Computed values

Within r2SCAN+rVV10, KGaAl2SnP4 (P63mc) (temperature: 300) is found to have a maximum directional lattice thermal conductivity at room temperature from the Boltzmann transport equation with r2SCAN of 16.63 W/mK, a r2SCAN-BTE orientationally averaged lattice thermal conductivity at room temperature in the isotopically pure limit of 12.42 W/mK, a relative weight of four-phonon processes in the scattering of heat-conducting phonons at room temperature (r2SCAN Boltzmann transport) of 12.1 %, a κ-weighted median phonon MFP (r2SCAN, BTE, 300 K) of 38.9 nm, a lattice contribution to the thermal conductivity along a at room temperature (Boltzmann transport, r2SCAN functional) of 16.63 W/mK and a lattice thermal conductivity along the b axis at room temperature (BTE, r2SCAN) of 16.63 W/mK.
Within r2SCAN+rVV10, BeAl2SiN4 (I-4) (temperature: 300, grain: 20) is found to have a maximum directional lattice thermal conductivity at room temperature from the Boltzmann transport equation with r2SCAN of 142.21 W/mK, a r2SCAN-BTE orientationally averaged lattice thermal conductivity at room temperature in the isotopically pure limit of 139.59 W/mK, a relative weight of four-phonon processes in the scattering of heat-conducting phonons at room temperature (r2SCAN Boltzmann transport) of 1.6 %, a κ-weighted median phonon MFP (r2SCAN, BTE, 300 K) of 188.8 nm, a lattice contribution to the thermal conductivity along a at room temperature (Boltzmann transport, r2SCAN functional) of 142.21 W/mK and a lattice thermal conductivity along the b axis at room temperature (BTE, r2SCAN) of 142.21 W/mK.
Rb6Cr7Te10 (Amm2) (temperature: 300) was studied in r2SCAN meta-GGA (remark: without scattering by spins), where its maximum directional lattice thermal conductivity at room temperature from the Boltzmann transport equation with r2SCAN equals 0.34 W/mK, its r2SCAN-BTE orientationally averaged lattice thermal conductivity at room temperature in the isotopically pure limit equals 0.29 W/mK, its lattice contribution to the thermal conductivity along a at room temperature (Boltzmann transport, r2SCAN functional) equals 0.32 W/mK, its lattice thermal conductivity along the b axis at room temperature (BTE, r2SCAN) equals 0.19 W/mK and its κph ∥ c (300 K, BTE, r2SCAN) equals 0.34 W/mK.
Within r2SCAN+rVV10, Cd4AsPI2 (Pc) (temperature: 300) is found to have a maximum directional lattice thermal conductivity at room temperature from the Boltzmann transport equation with r2SCAN of 0.51 W/mK, a r2SCAN-BTE orientationally averaged lattice thermal conductivity at room temperature in the isotopically pure limit of 0.47 W/mK, a relative weight of four-phonon processes in the scattering of heat-conducting phonons at room temperature (r2SCAN Boltzmann transport) of 32.0 %, a κ-weighted median phonon MFP (r2SCAN, BTE, 300 K) of 12.2 nm, a lattice contribution to the thermal conductivity along a at room temperature (Boltzmann transport, r2SCAN functional) of 0.49 W/mK and a lattice thermal conductivity along the b axis at room temperature (BTE, r2SCAN) of 0.42 W/mK.
MgCdTeSe (R3m) was studied in r2SCAN+rVV10, where its maximum directional lattice thermal conductivity at room temperature from the Boltzmann transport equation with r2SCAN equals 7.02 W/mK.
Within r2SCAN meta-GGA, Ag2InGaTe2Se2 (P1) is found to have a maximum directional lattice thermal conductivity at room temperature from the Boltzmann transport equation with r2SCAN of 1.10 W/mK.
Within r2SCAN meta-GGA, YSi3O2 (P-3m1) (temperature: 300) is found to have a maximum directional lattice thermal conductivity at room temperature from the Boltzmann transport equation with r2SCAN of 12.85 W/mK, a r2SCAN-BTE orientationally averaged lattice thermal conductivity at room temperature in the isotopically pure limit of 10.37 W/mK, a relative weight of four-phonon processes in the scattering of heat-conducting phonons at room temperature (r2SCAN Boltzmann transport) of 6.1 %, a κ-weighted median phonon MFP (r2SCAN, BTE, 300 K) of 19.9 nm, a lattice contribution to the thermal conductivity along a at room temperature (Boltzmann transport, r2SCAN functional) of 12.85 W/mK and a lattice thermal conductivity along the b axis at room temperature (BTE, r2SCAN) of 12.85 W/mK.
vysotskite (PdS) (P42/m) was studied in r2SCAN meta-GGA, where its maximum directional lattice thermal conductivity at room temperature from the Boltzmann transport equation with r2SCAN equals 24.29 W/mK.
ZrSn2O6 (Pbcn) was studied in r2SCAN meta-GGA, where its maximum directional lattice thermal conductivity at room temperature from the Boltzmann transport equation with r2SCAN equals 13.69 W/mK.
Within r2SCAN+rVV10, CsSbTe4 (P21/c) is found to have a maximum directional lattice thermal conductivity at room temperature from the Boltzmann transport equation with r2SCAN of 0.29 W/mK.
Within r2SCAN meta-GGA, spinel magnesium chromite (temperature: 300) (remark: without scattering by spins) is found to have a maximum directional lattice thermal conductivity at room temperature from the Boltzmann transport equation with r2SCAN of 54.72 W/mK, a r2SCAN-BTE orientationally averaged lattice thermal conductivity at room temperature in the isotopically pure limit of 55.71 W/mK, a lattice contribution to the thermal conductivity along a at room temperature (Boltzmann transport, r2SCAN functional) of 54.72 W/mK, a lattice thermal conductivity along the b axis at room temperature (BTE, r2SCAN) of 54.72 W/mK and a κph ∥ c (300 K, BTE, r2SCAN) of 54.72 W/mK.
SrY2Te4 (P2/m) was studied in r2SCAN+rVV10, where its maximum directional lattice thermal conductivity at room temperature from the Boltzmann transport equation with r2SCAN equals 4.72 W/mK.
MgBeO2 (I-42d) (temperature: 300, grain: 20) was studied in r2SCAN+rVV10, where its maximum directional lattice thermal conductivity at room temperature from the Boltzmann transport equation with r2SCAN equals 34.54 W/mK, its r2SCAN-BTE orientationally averaged lattice thermal conductivity at room temperature in the isotopically pure limit equals 34.18 W/mK, its relative weight of four-phonon processes in the scattering of heat-conducting phonons at room temperature (r2SCAN Boltzmann transport) equals 2.6 %, its κ-weighted median phonon MFP (r2SCAN, BTE, 300 K) equals 51.8 nm, its lattice contribution to the thermal conductivity along a at room temperature (Boltzmann transport, r2SCAN functional) equals 34.54 W/mK and its lattice thermal conductivity along the b axis at room temperature (BTE, r2SCAN) equals 34.54 W/mK.
Within r2SCAN+rVV10, SrAs (P-62m) is found to have a maximum directional lattice thermal conductivity at room temperature from the Boltzmann transport equation with r2SCAN of 4.53 W/mK and a κL/κL,bulk for 50 nm grains at room temperature (r2SCAN+vdW) of 61 %.
MgBeTe2 (I-42d) (temperature: 300) was studied in r2SCAN+rVV10, where its maximum directional lattice thermal conductivity at room temperature from the Boltzmann transport equation with r2SCAN equals 16.00 W/mK, its r2SCAN-BTE orientationally averaged lattice thermal conductivity at room temperature in the isotopically pure limit equals 17.46 W/mK, its relative weight of four-phonon processes in the scattering of heat-conducting phonons at room temperature (r2SCAN Boltzmann transport) equals 13.6 %, its κ-weighted median phonon MFP (r2SCAN, BTE, 300 K) equals 91.7 nm, its lattice contribution to the thermal conductivity along a at room temperature (Boltzmann transport, r2SCAN functional) equals 16.00 W/mK and its lattice thermal conductivity along the b axis at room temperature (BTE, r2SCAN) equals 16.00 W/mK.
Within r2SCAN meta-GGA, Be2Al2CSeS2 (P-4m2) (temperature: 300) is found to have a maximum directional lattice thermal conductivity at room temperature from the Boltzmann transport equation with r2SCAN of 74.35 W/mK, a r2SCAN-BTE orientationally averaged lattice thermal conductivity at room temperature in the isotopically pure limit of 70.88 W/mK, a relative weight of four-phonon processes in the scattering of heat-conducting phonons at room temperature (r2SCAN Boltzmann transport) of 4.0 %, a κ-weighted median phonon MFP (r2SCAN, BTE, 300 K) of 122.2 nm, a lattice contribution to the thermal conductivity along a at room temperature (Boltzmann transport, r2SCAN functional) of 74.35 W/mK and a lattice thermal conductivity along the b axis at room temperature (BTE, r2SCAN) of 74.35 W/mK.